{"compound": "pristine p(2×2)-reconstructed Si(100) with buckled dimers", "system": "surface Si atom (bonded to 3 Si, and to I of the adsorbate; 0.5 Å below the adsorbate-free surface's top heavy atom) beside intact adsorbed SiI4, at a coverage of 0.85/nm²", "method": "r²SCAN+rVV10", "remark": "at best metastable, as a reacted form is lower", "shortest Si–Si bond [angstrom]": 2.35, "max. Si-Si bond distance [angstrom]": 2.40, "Si–I bond length to the adsorbate [angstrom]": 2.75}